Calculated properties

optB88-vdW on rev-vdW-DF2 geometries gives an ordered monolayer of the phosphonic acid C11H26NO3P (R-PO(OH)2 → RPO3H* + H*, R = 11-aminoundecyl, H* on a surface anion) on pristine (110) surface of rutile TiO₂ (1-molecule cell, 2.61 molecules/nm²) (remark: this kind of calculation missed its lab check; sensitive to the slab's thickness; such changes were mostly too negative) a change in work function on coating (the step in the vacuum level, with no band bending) of -1.31 eV.

optB88-vdW on rev-vdW-DF2 geometries predicts that an ordered monolayer of the thiol C12H26S (R-SH → RS* + ½ H2, R = dodecyl) on adsorbate-free Ni(111) surface (2-molecule cell, 5.5 molecules/nm²) (remark: this kind of calculation missed its lab check; such changes were mostly too negative; noisy by about 0.05 eV; not fully relaxed) has a change in work function on coating of -1.69 eV.

r2SCAN+rVV10 on rev-vdW-DF2 geometries gives an ordered monolayer of the carboxylic acid C7H5F9O2 (R-COOH → RCOO* + ½ H2, R = 1H,1H,2H,2H-perfluorohexyl) on bare RuAl(110) (3.19 molecules per nm², 2 per cell) (remark: this kind of calculation missed its lab check; r2SCAN+rVV10's magnetism here may be an artefact; such changes were mostly too negative) a change in work function on coating of 0.83 eV.

optB88-vdW on rev-vdW-DF2 geometries gives an ordered monolayer of the phosphonic acid C11H26NO3P (R-PO(OH)2 → RPO3H* + H*, R = 11-aminoundecyl, H* on a surface anion) on clean monoclinic WO₃(001) (1-molecule cell, 1.84 molecules/nm²) (remark: this kind of calculation missed its lab check; such changes were mostly too negative; protons moved, so the layer isn't quite the equation's product) a change in work function on coating (the step in the vacuum level, with no band bending) of -1.12 eV.

rev-vdW-DF2 gives an ordered monolayer of the thiol C11H22S (R-SH → RS* + H*, R = undec-10-enyl, H* on a surface anion) on pristine (110) surface of rutile SnO₂ (2-molecule cell, 4.66 molecules/nm²) (remark: this kind of calculation missed its lab check; sensitive to the slab's thickness; such changes were mostly too negative; may be far off, as the layer closes the slab's gap) a change in work function on coating (the step in the vacuum level, with no band bending) of -2.36 eV.

rev-vdW-DF2 gives an ordered monolayer of the thiol C4H10S (R-SH → RS* + H*, R = butyl, H* on a surface anion) on bare GaN(10-10) (2.43 molecules per nm², 2 per cell) (remark: this kind of calculation missed its lab check; such changes were mostly too negative) a change in work function on coating (the step in the vacuum level, with no band bending) of -0.88 eV.

rev-vdW-DF2 predicts that an ordered monolayer of the phosphonic acid C2H7O3P (R-PO(OH)2 → RPO3H* + ½ H2, R = ethyl) on adsorbate-free Rh(111) surface (1-molecule cell, 4.02 molecules/nm²) (remark: this kind of calculation missed its lab check; such changes were mostly too negative) has a change in work function on coating of -1.62 eV.

rev-vdW-DF2 predicts that an ordered monolayer of the thiol C7H8S (R-SH → RS* + ½ H2, R = benzyl) on unfunctionalized TiN(100) (2-molecule cell, 3.2 molecules/nm²) (remark: this kind of calculation missed its lab check; such changes were mostly too negative) has a change in work function on coating of 0.95 eV.

r2SCAN+rVV10 on rev-vdW-DF2 geometries predicts that an ordered monolayer of the phosphonic acid C7H9O3P (R-PO(OH)2 → RPO3H* + H*, R = benzyl, H* on a surface anion) on unfunctionalized AlN(101̄0) (2-molecule cell, 2.59 molecules/nm²) (remark: this kind of calculation missed its lab check; such changes were mostly too negative; protons moved, so the layer isn't quite the equation's product) has a change in work function on coating (the step in the vacuum level, with no band bending) of 0.54 eV.

BEEF-vdW on rev-vdW-DF2 geometries gives an ordered monolayer of the sulfonic acid C6H6O3S (R-SO3H → RSO3* + ½ H2, R = phenyl) on adsorbate-free Ir(111) surface (2-molecule cell, 3.93 molecules/nm²) (remark: this kind of calculation missed its lab check; such changes were mostly too negative) a change in work function on coating of -2.99 eV.

BEEF-vdW on rev-vdW-DF2 geometries predicts that an ordered monolayer of the thiol C18H38S (R-SH → RS* + ½ H2, R = octadecyl) on bare CoSi2(111), ending in a Si-Co-Si trilayer (2-molecule cell, 4.1 molecules/nm²) (remark: this kind of calculation missed its lab check; such changes were mostly too negative) has a change in work function on coating of -1.78 eV.

rev-vdW-DF2 predicts that an ordered monolayer of the phosphonic acid C12H11O3P (R-PO(OH)2 → RPO3H* + ½ H2, R = biphenyl-4-yl) on adsorbate-free Pt(111) surface (2-molecule cell, 5 molecules/nm²) (remark: this kind of calculation missed its lab check; such changes were mostly too negative; includes a rearrangement of the surface) has a change in work function on coating of -2.75 eV.

optB88-vdW on rev-vdW-DF2 geometries predicts that an ordered monolayer of the alkyne C10H18 (R-C≡CH → RCC* + ½ H2, R = octyl) on unfunctionalized NiAl(110) (2-molecule cell, 3.46 molecules/nm²) (remark: this kind of calculation missed its lab check; such changes were mostly too negative; noisy by about 0.05 eV) has a change in work function on coating of -1.36 eV.

optB88-vdW on rev-vdW-DF2 geometries gives an ordered monolayer of the alkyne C12H5F17 (Ge-H* + R-C≡CH → Ge-CH=CHR*, R = 1H,1H,2H,2H-perfluorodecyl) on Ge(111), with one H on each top Ge atom (3.61 molecules per nm², 2 per cell) (remark: this kind of calculation missed its lab check; such changes were mostly too negative) a change in work function on coating (the step in the vacuum level, with no band bending) of 0.78 eV.

BEEF-vdW on rev-vdW-DF2 geometries gives an ordered monolayer of the carboxylic acid C7H6O2 (R-COOH → RCOO* + ½ H2, R = phenyl) on bare θ-TaN(0001), ending in Ta (4.48 molecules per nm², 2 per cell) (remark: this kind of calculation missed its lab check; such changes were mostly too negative; a carboxylate has bent over, and binds through its carbon too; a packing with broken molecules is lower, so the layer may not last) a change in work function on coating of -1.57 eV.

r2SCAN+rVV10 on rev-vdW-DF2 geometries gives an ordered monolayer of the phosphonic acid C11H25O4P (R-PO(OH)2 → RPO3H* + H*, R = 11-hydroxyundecyl, H* on a surface anion) on pristine (101̄0) surface of wurtzite ZnO (2-molecule cell, 3.98 molecules/nm²) (remark: this kind of calculation missed its lab check; such changes were mostly too negative; a proton has passed between the heads, so the equation gives their average form) a change in work function on coating (the step in the vacuum level, with no band bending) of 0.88 eV.